- C4H10ClNO3 (#4): r2SCAN with spin–orbit coupling valence-band spin-splitting energy 4 meV, spin splitting of the conduction band 0.00 meV
- AgSbSiO5 (Pnna): r2SCAN meta-GGA ratio of bulk modulus to shear modulus 1.88, longitudinal elastic wave velocity (vl) 5.66 km/s, S-wave velocity VS 3.16 km/s, average acoustic velocity 3.52 km/s, Debye temperature TD 440 K, κL,min 1.2 W/m·K
- C2 O6 Rb2 Rh1 (#12): r2SCAN shifted to the HSE06 gap static refractive index n(0) 1.70, electronic contribution to the dielectric constant 2.89, optical constant n at 589 nm 1.75, long-wavelength birefringence 0.229, birefringence Δn at 589 nm 0.310, lowest photon energy with direct absorption coefficient α_dir ≥ 1 μm⁻¹ 2.51 eV
- As3 Hf3 Ti2 (#193): r2SCAN meta-GGA plasma energy ħω_p 2.45 eV, root mean square (RMS) electron velocity on the Fermi surface 2.29 ×10⁵ m/s, ρ·λ 20.1 ×10⁻¹⁶ Ω m², plasma frequency along the direction where it is lowest 2.16 eV, maximum plasma frequency 2.96 eV, best-axis ρλ 14.8 ×10⁻¹⁶ Ω m²